Calculated properties

1. dissociation of adsorbed H<sub>2</sub> into 2 adsorbed H atoms on Mo(110) at a Cl precoverage of 8.9 nm⁻², 1.12 nm² surface supercell: harmonic transition-state theory on RPBE//rev-vdW-DF2 (remark: the layer rearranges into a higher form than its reference, and a lower one may exist) log10 of the backward rate constant in s⁻¹ (300 °C, per site at unit coverages) 6.6
2. the reaction Ni(tmeda)Cl2* + AlI3* → Ni(tmeda)Cl* + AlClI3* on Al/Ni-terminated NiAl(110), tmeda: tetramethylethylenediamine: harmonic transition-state theory on rev-vdW-DF2 (remark: this method missed its lab check on barriers; an adsorbate has partly split; the saddle is mainly another motion than the bond's breaking; further bonds break past the saddle) log10 of the backward rate constant in s⁻¹ (300 °C, per site at unit coverages) 0.9
3. the reaction W(C2H5)F5* + H* → WF5* + C2H6* on W(110): harmonic transition-state theory on RPBE//rev-vdW-DF2 (remark: only an estimate, as no saddle converged; a reactant or product has no intact minimum) log10 of the backward rate constant in s⁻¹ (300 °C, per site at unit coverages) -4.0
4. the reaction H2* → 2 H* on Rh(111) precovered with 1.3 (Cp) per nm², 1.57 nm² cell: harmonic transition-state theory on rev-vdW-DF2 (remark: this method missed its lab check on clean surfaces' barriers) log10 of the backward rate constant in s⁻¹ (300 °C, per site at unit coverages) 8.0, log10 of the reaction probability per collision from the gas (300 °C, if the layer doesn't block it) 0.0
5. reaction SiH2SiH2* → 2 SiH2* on Co/Si-terminated CoSi(100) precovered with 12.8 Si per nm², 1.17 nm² surface supercell: harmonic transition-state theory on RPBE//rev-vdW-DF2 log10 of the backward rate constant in s⁻¹ (300 °C, per site at unit coverages) 4.2
6. the reaction CH2OH* → HCHO* + H* on Si-terminated TaSi2(10-12): harmonic transition-state theory on RPBE//rev-vdW-DF2 (remark: the surface itself rearranges) log10 of the backward rate constant in s⁻¹ (300 °C, per site at unit coverages) 2.6
7. the reaction SiClCH2CHCH2* → SiCH2CHCH2* + Cl* on Ni/Si-terminated NiSi(111): harmonic transition-state theory on r2SCAN+rVV10//rev-vdW-DF2 (remark: the same calculation in rev-vdW-DF2 missed its lab check on barriers; a pose that displaces a surface atom is lower) log10 of the backward rate constant in s⁻¹ (300 °C, per site at unit coverages) 7.2
8. reaction H2* → 2 H* on Ru(0001) precovered with 0.6 cymene per nm², 1.59 nm² cell, cymene: p-cymene: harmonic transition-state theory on optB88-vdW//rev-vdW-DF2 (remark: the same calculation in rev-vdW-DF2 missed its lab check on clean surfaces' barriers) log10 of the backward rate constant in s⁻¹ (300 °C, per site at unit coverages) 8.2, log10 of the reaction probability per collision from the gas (300 °C, if the layer doesn't block it) 0.0
9. reaction of adsorbed H<sub>2</sub>O with adsorbed I to give adsorbed HI and OH on the Si-terminated hexagonal MoSi<sub>2</sub>(10-11) surface: harmonic transition-state theory on rev-vdW-DF2 (remark: this method missed its lab check on barriers) log10 of the backward rate constant in s⁻¹ (300 °C, per site at unit coverages) 10.1
10. reaction Ti(N(CH3)2)Cl2* → Ti(N(CH3)2)Cl* + Cl* on Al-terminated Al3Ti(110): harmonic transition-state theory on optB88-vdW//rev-vdW-DF2 (remark: the same calculation in rev-vdW-DF2 missed its lab check on barriers; the program warned about an electronic state) log10 of the backward rate constant in s⁻¹ (300 °C, per site at unit coverages) 11.3
11. SiBrI<sub>3</sub>(ads) → SiI<sub>3</sub>(ads) + Br(ads) on Si-terminated tetragonal WSi<sub>2</sub>(112): harmonic transition-state theory on rev-vdW-DF2 (remark: this method missed its lab check on barriers; the barrier may be far too high, as the path may not begin at the reactant's lowest pose; the saddle is mainly another motion than the bond's breaking; further bonds break past the saddle) log10 of the backward rate constant in s⁻¹ (300 °C, per site at unit coverages) 1.7, log10 of the reaction probability per collision from the gas (300 °C) 0.0
12. fragmentation of adsorbed SiClN(CH<sub>3</sub>)<sub>2</sub> into N(CH<sub>3</sub>)<sub>2</sub> and SiCl adspecies on Si-terminated TiSi<sub>2</sub>(111), Strukturbericht C54: harmonic transition-state theory on rev-vdW-DF2 (remark: this method missed its lab check on barriers; a lower minimum than the products' lies just after the saddle) log10 of the backward rate constant in s⁻¹ (300 °C, per site at unit coverages) 9.3
13. reaction between adsorbed CpTiCl3 and adsorbed AlI<sub>3</sub> to form adsorbed CpTiCl2 and AlClI<sub>3</sub> on γ-TiAl(110) with Al termination: harmonic transition-state theory on RPBE//rev-vdW-DF2 (remark: a bond is so stretched that an adsorbate may be little more than its pieces; may include the slab's own magnetism; the surface itself rearranges; the program warned about an electronic state; close to its periodic image, so may depend on the cell's size; only an estimate, as no saddle converged; a reactant or product has no intact minimum; further bonds break past the saddle) log10 of the backward rate constant in s⁻¹ (300 °C, per site at unit coverages) 5.8
14. CCC* → C2* + C* on Al/Sc-terminated Al<sub>3</sub>Sc(111): harmonic transition-state theory on optB88-vdW//rev-vdW-DF2 (remark: the same calculation in rev-vdW-DF2 missed its lab check on barriers; an adsorbed atom has sunk below the surface; the surface itself rearranges) log10 of the backward rate constant in s⁻¹ (300 °C, per site at unit coverages) -1.0
15. the reaction Mo(HCl)NCl2* → MoNCl2* + HCl* on Mo/N-terminated β-Mo2N(001): harmonic transition-state theory on RPBE//rev-vdW-DF2 log10 of the backward rate constant in s⁻¹ (300 °C, per site at unit coverages) 10.5
16. decomposition of surface-bound SiCl<sub>4</sub> to surface-bound SiCl<sub>3</sub> and chlorine adatom on Ir(111): harmonic transition-state theory on RPBE//rev-vdW-DF2 (remark: the saddle is mainly another motion than the bond's breaking) log10 of the backward rate constant in s⁻¹ (300 °C, per site at unit coverages) -4.2, log10 of the reaction probability per collision from the gas (300 °C) -16.7
17. formation of Al(N(CH<sub>3</sub>)<sub>2</sub>)2Cl* and Cu* from Al(N(CH<sub>3</sub>)<sub>2</sub>)2* and CuCl* on the Al-terminated (001) facet of θ-phase CuAl<sub>2</sub>: harmonic transition-state theory on RPBE//rev-vdW-DF2 (remark: the surface itself rearranges; the barrier may be too low, as DFT didn't follow the whole path) log10 of the backward rate constant in s⁻¹ (300 °C, per site at unit coverages) 8.7
18. CH<sub>3</sub>NH<sub>2</sub>_ads → CH<sub>3</sub>NH_ads + H_ads on aluminum-terminated Al<sub>3</sub>Ta(110): harmonic transition-state theory on RPBE//rev-vdW-DF2 (remark: a lower minimum than the products' lies just after the saddle) log10 of the backward rate constant in s⁻¹ (300 °C, per site at unit coverages) 2.5
19. the reaction Al(CH3)Cl2* → Al(CH3)Cl* + Cl* on Ni(111): harmonic transition-state theory on rev-vdW-DF2 (remark: this method missed its lab check on barriers) log10 of the backward rate constant in s⁻¹ (300 °C, per site at unit coverages) 10.9, log10 of the reaction probability per collision from the gas (300 °C) 0.0
20. dissociation of adsorbed CHCHC to adsorbed CHCC and H on Sc/Si-terminated ScSi(010) (unit cell with c < a < b): harmonic transition-state theory on r2SCAN+rVV10//rev-vdW-DF2 (remark: the same calculation in rev-vdW-DF2 missed its lab check on barriers; the program warned about an electronic state) log10 of the backward rate constant in s⁻¹ (300 °C, per site at unit coverages) 1.4
21. SiCl<sub>3</sub>F_ads → SiCl<sub>2</sub>F_ads + Cl_ads on silicon-terminated NiSi<sub>2</sub>(111): harmonic transition-state theory on RPBE//rev-vdW-DF2 log10 of the backward rate constant in s⁻¹ (300 °C, per site at unit coverages) -3.3, log10 of the reaction probability per collision from the gas (300 °C) -15.1
22. dissociation step *Al(CH<sub>3</sub>)<sub>2</sub>I → *Al(CH<sub>3</sub>)I + *CH<sub>3</sub> on the (111) facet of Cu: harmonic transition-state theory on RPBE//rev-vdW-DF2 (remark: a bond is so stretched that an adsorbate may be little more than its pieces) log10 of the backward rate constant in s⁻¹ (300 °C, per site at unit coverages) 10.2
23. carbon-depositing step CCC* → C2* + C* on silicon-terminated NbSi<sub>2</sub>(10-12): harmonic transition-state theory on r2SCAN+rVV10//rev-vdW-DF2 (remark: the same calculation in rev-vdW-DF2 missed its lab check on barriers; the saddle has no imaginary mode on a rigid slab; the barrier may be too low, as DFT didn't follow the whole path) log10 of the backward rate constant in s⁻¹ (300 °C, per site at unit coverages) 1.5
24. SiH<sub>3</sub>SiH<sub>2</sub>SiH<sub>2</sub>(ads) → SiH<sub>2</sub>SiH<sub>2</sub>(ads) + SiH<sub>3</sub>(ads) on δ-Ni<sub>2</sub>Si(100) with Ni termination, axes b < a < c: harmonic transition-state theory on RPBE//rev-vdW-DF2 (remark: an earlier saddle may be higher) log10 of the backward rate constant in s⁻¹ (300 °C, per site at unit coverages) 6.6
25. the reaction Ti(Cp)* + H* → Ti* + CpH* on Si-terminated TiSi(210) (axes b < c < a): harmonic transition-state theory on RPBE//rev-vdW-DF2 (remark: only an estimate, as no saddle converged) log10 of the backward rate constant in s⁻¹ (300 °C, per site at unit coverages) 10.6